{"compound": "KBiO2", "space_group": "No. 166", "system": "at 5 GPa", "method": "DFT (r2SCAN)", "CBM effective mass [m_e]": 0.36}
{"compound": "Na7Mn5O12", "space_group": "C2", "method": "PBE+U", "ΔE_f [eV atom⁻¹]": -1.90}
{"compound": "MoReSe4", "space_group": "No. 8", "method": "optB88-vdW", "atomic volume [A^3/atom]": 21.4}
{"compound": "tetragonal PbTiO3", "space_group": "P4mm", "system": "+3% biaxial strain in the (001) plane", "method": "SCAN", "calculated E_g^dir [eV]": 2.111}
{"compound": "HfSiC2", "space_group": "No. 186", "system": "(0001)-plane biaxial strain: +1.5%", "method": "DFT (PBE)", "remark": "doubtful", "orientationally averaged electronic relative permittivity ε_r,∞": 11.38, "directionally averaged long-wavelength refractive index": 3.374}
{"compound": "HFeO2", "space_group": "No. 31", "method": "WC", "ΔE_f [eV atom⁻¹]": -1.30, "measured": "HFeO2 (orthorhombic): formation enthalpy = -559 kJ/mol, or -1.45 eV/atom"}
{"compound": "PtAl4", "space_group": "No. 68", "system": "fixed CoAl4 cell", "method": "DFT (PBEsol)", "mean nearest-neighbor separation [Å]": 2.470, "average nearest-neighbor distance at the 8-coordinate Pt site [Å]": 2.502}
{"compound": "MnS (manganese(II) sulfide)", "space_group": "No. 166", "system": "(10-10)-plane biaxial strain: +1.5%", "method": "CHGNet 0.3.0 (machine-learned potential)", "strain energy [meV per atom]": 2.379, "average in-plane stress (σ_xx + σ_yy)/2 (tensile > 0) [GPa]": 1.304}
{"compound": "P2Pb2O7", "space_group": "No. 227", "method": "SevenNet-0 (machine-learned potential)", "ΔE_f [eV atom⁻¹]": -1.10}
{"compound": "ordered Sn0.25Si0.75O2", "space_group": "No. 143", "system": "(0001)-plane biaxial strain: +3%", "method": "DFT (PBE)", "calculated E_g^dir [eV]": 3.542}
{"compound": "Fe6CoPdNi2", "space_group": "No. 99", "method": "DFT (PBEsol)", "ΔE_f [eV atom⁻¹]": 0.03}
{"compound": "TaO2F (tantalum dioxyfluoride)", "space_group": "No. 131", "system": "(100)-plane biaxial strain: -2.4%", "method": "GLLB-SC", "calculated E_g^dir [eV]": 4.948, "measured": "unstrained TaO2F (Pm-3m): optical gap = 4.1 eV (powder, diffuse reflectance)"}
{"compound": "NbMoSe4", "system": "sheet, -1.6% biaxial strain in its plane", "method": "GFN1-xTB (tight binding)", "N(E) within ~0.2 eV of E_F [states/eV per atom]": 0.698, "strain energy [meV per atom]": 3.722, "average in-plane stress σ_2D (+ tensile, − compressive) [N/m]": -1.257}
{"compound": "MgZn5O6", "space_group": "No. 156", "system": "(0001) in-plane biaxial strain of +2%, no out-of-plane cell relaxation", "method": "DFT (PBEsol)", "hole eff. mass (directional harmonic avg.) [m_e]": 0.547, "average in-plane stress (σ_xx + σ_yy)/2 (tensile > 0) [GPa]": 5.962}
{"compound": "Fe2PtCo", "space_group": "No. 47", "method": "EAM (force field)", "atomic volume [A^3/atom]": 11.9}
{"compound": "BaLiAgGeSe4", "space_group": "I-4", "system": "+1% uniaxial strain along [001]", "method": "HSE06@PBE", "calculated E_g^dir [eV]": 1.511}